crystal; symmetry; case; functional; work function [eV]; observed
Ta₂NbW₅Os; C2/m; (100) slab; r²SCAN; 3.68; -
Ti₂TaBi; P4/nmm; (001) slab; r2SCAN+rVV10; 4.28; -
CuAl2-type Zr₂Ni; -; (332) slab, no spin; r²SCAN; 3.82; -
Ti₂VBC₂; Cmcm; (111) slab; r²SCAN; 4.34; -
Y2Hf3; Cmcm; (100) surface; r²SCAN; 2.72; -
Zr₃TiO; Pm-3m; (310) slab; r2SCAN+rVV10; 3.30; -
Ba; Im-3m; (110) surface; r²SCAN; 2.38; Ba (Im-3m): work function = 2.52 eV (thermionic)
Sc₂GeN; P6₃/mmc; (21-30) slab; r²SCAN; 2.90; -